| Formula | System | Functional | Remark | Result |
|---|---|---|---|---|
| single gas-phase pair of neutral Ca and Mn atoms | lowest electronic state found, relative to the separate atoms | scalar-relativistic CCSD(T) | not checked against measurements | interaction energy ΔE_int at 0.6 Å 536.6 eV; interaction energy ΔE_int at 0.7 Å 292.3 eV; interaction energy ΔE_int at 0.8 Å 170.1 eV; interaction energy ΔE_int at 0.9 Å 106.2 eV; interaction energy ΔE_int at 1 Å 67.85 eV; interaction energy ΔE_int at 1.1 Å 43.97 eV |
| single gas-phase pair of neutral N and Se atoms | lowest electronic state found, relative to the separate atoms | scalar-relativistic PBE0 | not checked against measurements | interaction energy ΔE_int at 1.5 Å -3.157 eV |
| single gas-phase pair of neutral Li and Zr atoms | lowest electronic state found, relative to the separate atoms | scalar-relativistic PBE0 | not checked against measurements | interaction energy ΔE_int at 0.35 Å 767.7 eV; interaction energy ΔE_int at 0.4 Å 554.0 eV; interaction energy ΔE_int at 0.45 Å 404.9 eV; interaction energy ΔE_int at 0.5 Å 300.7 eV; interaction energy ΔE_int at 0.6 Å 175.1 eV; interaction energy ΔE_int at 0.7 Å 108.8 eV |
| an isolated pair of neutral Ca and Os atoms | lowest electronic state found, relative to the separate atoms | scalar-relativistic LDA | not checked against measurements | interaction energy ΔE_int at 0.7 Å 636.5 eV; interaction energy ΔE_int at 0.8 Å 370.7 eV; interaction energy ΔE_int at 0.9 Å 218.9 eV |